An O atom (bonded to 4 In; 2.58 Å from the defect) at interstitial H (charge -1; as a hydroxyl; nearest metals In at 2.5 Å, In at 2.7 Å, In at 2.9 Å, In at 2.9 Å and In at 3.1 Å) in glassy In2O3 was studied in r2SCAN meta-GGA (remark: not checked against measurements; a learned potential made the glass; the structure isn't a minimum in HSE06; it may ionize in a larger cell; metals trap two of the electrons, and in HSE06 such forms are almost never as stable as charge +1; without the cell's charged background, about 0.2 eV higher per unit of positive charge; with the core hole its sign may differ), where its initial-state O 1s core-level shift (CLS) from the mean O binding energy in the defect-free film equals 0.24 eV and its initial-state ΔBE(O 1s) vs. the same atom without the defect equals -0.13 eV.
Within rev-vdW-DF2//r2SCAN+rVV10, the etch step (*Ge)2(*GeH)Ge(OH) + HCl(g) → (*Ge)(*GeH)GeCl(OH) + *GeH (HCl breaking the Ge-Ge back bond) on Ge(100)-(2×1), with one OH and one H on each dimer, and every OH on the same side of the row (at the Ge that starts bonded to O at 1.80, Ge at 2.44, Ge at 2.45 and Ge at 2.52 Å, whose 2.45 Å bond breaks, 1.28 nm² cell) (remark: not checked against measurements) is found to have an E_rxn (product minus isolated reactants) of -0.15 eV and a reaction energy from separated reactants to product at the most favorable site found of -0.24 eV.
Within r2SCAN meta-GGA, a Zn atom (bonded to 4 O; 2.57 Å from the defect) at interstitial H (charge -1; as a hydroxyl; nearest metals Ga at 2.4 Å, Zn at 2.6 Å, Zn at 2.7 Å, Zn at 3.1 Å and Ga at 3.2 Å) in amorphous Ga-Zn oxide (Ga:Zn = 2:1) (remark: such values missed their lab check; a learned potential made the glass; metals trap two of the electrons) is found to have a ⁶⁷Zn quadrupole coupling constant (C_Q) of 18.7 MHz and an asymmetry parameter η of the electric field gradient tensor of 0.79.
gaseous MoO(acac)2 (name: bis(acetylacetonato)oxomolybdenum) was studied in G0W0@ωB97X-D3(BJ)//ωB97X-D3(BJ) (remark: not checked against measurements), where its binding energy of occupied level 25 counted down from the HOMO, degenerate levels counted once equals 17.3 eV, its binding energy of occupied level 26 counted down from the HOMO, degenerate levels counted once equals 18.1 eV, its binding energy of occupied level 27 counted down from the HOMO, degenerate levels counted once equals 19.4 eV, its binding energy of occupied level 28 counted down from the HOMO, degenerate levels counted once equals 22.7 eV, its binding energy of occupied level 29 counted down from the HOMO, degenerate levels counted once equals 24.0 eV and its binding energy of occupied level 30 counted down from the HOMO, degenerate levels counted once equals 24.8 eV.
Within G0W0@ωB97X-D3(BJ)//ωB97X-D3(BJ), gaseous MoBr2(CO) (name: dibromo(carbonyl)molybdenum) (remark: not checked against measurements) is found to have a binding energy of occupied level 19 counted down from the HOMO, degenerate levels counted once of 36.5 eV.
Within r2SCAN ΔSCF on r2SCAN+rVV10 geometries, a surface Al atom (bonded to 2 O, and to F and C of the adsorbate; 0.1 Å above the adsorbate-free surface's top heavy atom) beside reacted CF2 (split into CF (on Al and O) and F (on Al)) on clean amorphous Al2O3 surface (adsorbed at an areal density of 0.90/nm²) (remark: its lab check passed, but had no case like this; one small patch, and a learned potential made the glass; its calibration, in a metal, may not carry over; other products may be lower) is found to have an Al 2p3/2 core ionization energy (relative to the vacuum level of the surface with no adsorbate, calibrated using one experimental peak) of 79.49 eV.
The Ar interstitial in Ni3Si (trinickel silicide) [Pm-3m, cubic] (another low site, Ar takes a site of Si and pushes that atom out, Ar next to 11 Ni and 2 Si, host Si/Ni displaced off the lattice sites, 0.51 Å from the nearest ideal Si site) was studied in r2SCAN meta-GGA, where its Ar vibrational energy ħω (lowest of three modes, frozen host lattice) equals 25 meV, its intermediate ħω of the three localized Ar modes in a rigid host lattice equals 26 meV and its ħω_max of the three Ar modes (fixed host) equals 35 meV.
An O atom (bonded to 1 Ga and 3 Zn at 1.90 to 2.03 Å) in a-GaZnO (Ga:Zn = 1:5) (sample 6, generated by quenching, no defect introduced) was studied in r2SCAN with semicore states (remark: such values missed their lab check; a learned potential made the glass), where its ¹⁷O C_Q equals 1.84 MHz.
Within DFT (PBEsol), Ni interstitial migration in cubic yttrium oxide (path: the lowest for long-range travel, charge +2) (remark: not checked against measurements) is found to have a migration barrier of 1.16 eV and a pressure derivative of the migration barrier, dE_m/dP of 2.4 Å^3.
BP (F-43m) with Mg on 3.12% of the B sites (1.3×10²¹ cm⁻³) (periodic array of neutral dopants, at the undoped r2SCAN lattice, no spin-orbit coupling) was studied in LAK on r2SCAN geometries (remark: not checked against measurements; its carriers are neither clearly free nor bound; the valence band edge is ill-defined), where its change in energy with doping of the lowest level arising from valence band edge splitting equals -0.794 eV, its Bloch spectral weight of the lowest level of the split VBM equals 27 %, its energy of the second-lowest VBM-derived level in the doped crystal relative to the undoped VBM equals 0.366 eV and its spectral weight w of the second-lowest-lying state split from the VB edge equals 70 %.
the gas-phase reaction Ru(EtCp)(dmpd) + Si(NH2)4 → Ru(dmpd)(NH2) + Si(NH2)3(cyclo[C(CH2CH3)CHCHCHCH]) (second reactant: a molecular model of an amino group; surface modeled: silicon nitride; dmpd: 2,4-dimethylpentadienyl) was studied in transition-state theory with Eckart tunneling on ωB97M-V//ωB97X-D3(BJ) (remark: not checked against measurements; another of the model's groups binds in the highest saddle, which may lie too low; a lower saddle may exist), where its log10 of the high-pressure-limit rate constant (cm³ molecule⁻¹ s⁻¹) at 100 °C equals -50.5, its log10 of the high-pressure-limit rate constant (cm³ molecule⁻¹ s⁻¹) at 200 °C equals -41.9, its log10 of the high-pressure-limit rate constant (cm³ molecule⁻¹ s⁻¹) at 300 °C equals -37.5 and its log10 of the high-pressure-limit rate constant (cm³ molecule⁻¹ s⁻¹) at 400 °C equals -34.4.
gaseous AsHF (name: fluorohydridoarsenic) was studied in binary-encounter-Bethe (BEB) theory on G0W0 levels//ωB97X-D3(BJ) (remark: not checked against measurements), where its Maxwellian-averaged ionization rate coefficient at an electron temperature of 2 eV equals 1.5e-16 m³/s, its Maxwellian-averaged ionization rate coefficient at an electron temperature of 3 eV equals 1.2e-15 m³/s, its Maxwellian-averaged ionization rate coefficient at an electron temperature of 5 eV equals 7.2e-15 m³/s and its Maxwellian-averaged ionization rate coefficient at an electron temperature of 10 eV equals 3.6e-14 m³/s.